HSE06+D3(BJ) run on TaMoSSe3 (P3m1), P substituting for S (next to 3 Mo), 1 in 6 finished: substitution energy = 1.9 eV
PBEsol run on tetragonal PdTiZr (#129) finished: formation enthalpy = -0.5 eV per atom
HSE06 run on monoclinic MgSe₅Sn₄ (#12), Bi_Sn (site 2 of 2), 1 in 12 (remark: doubtful: a reported test of magnetic order or of stability may not show what is said of it) finished: substitution energy = 0.8 eV
r2SCAN run on galena (PbS), (110) surface plane, 8.3 Å film finished: γ_surf = 0.3 J/m^2
HSE06 run on Ni₄Rh₃, (001) surface slab, about 12 Å thick ({100} on the underlying cubic axes), with Co for the outermost Rh finished: average DOS within approximately ±0.2 eV of the Fermi level = 0.276 states/eV per atom, spin polarization near EF = -13.57 %, largest local spin magnetic moment μ_spin = 1.991 μ_B
HSEsol run on tetragonal FeNi₅ (#123) finished: magnetic moment per atom = 1.1 μB/atom
PBEsol run on rhombohedral In₆Sn (#148), (10-10) surface plane, 8.1 Å film finished: ⟨dNN⟩ = 3.128 Å, film thickness t from the outermost nuclear positions = 6.697 Å, closest atom–atom distance = 3.050 Å
r2SCAN run on monoclinic AlCa₂GaIr₂ (#15), (001) surface plane, 4.2 Å film finished: ⟨dNN⟩ = 2.574 Å, film thickness t from the outermost nuclear positions = 2.382 Å, closest atom–atom distance = 2.405 Å
HSE06 run on trigonal AlInLa (#157), Sn_In, 1 in 9 finished: average DOS within approximately ±0.4 eV of the Fermi level = 0.472 states/eV per atom
r2SCAN run on monoclinic As₃Ga₂In₅P₄ (#8), S_P (site 3 of 4), 1 in 12 finished: calculated highest occupied to lowest unoccupied eigenvalue gap = 0.000 eV
vdW-DF3-opt1 run on tetragonal CsF₂ (#139), (001) surface plane, 10.7 Å film finished: average DOS within approximately ±0.2 eV of the Fermi level = 0.927 states/eV per atom
SevenNet-l3i5+D3(BJ) (machine-learned potential) run on Ba2IrZnO6 (Fm-3m) (remark: not the ground state) finished: Hill-averaged shear modulus GH = 46.09 GPa, Hill Young's modulus EH = 123.5 GPa, elastic stiffness coefficient c11 = 162.4 GPa, elastic stiffness coefficient c12 = 111.1 GPa, elastic stiffness coefficient c44 = 68.25 GPa, VRH Poisson's ratio = 0.340